According to r²SCAN, PuRh3(111) [Pm-3m] (6.8 Å slab) (remark: doubtful) has a surface energy σ of 1.86 J/m^2.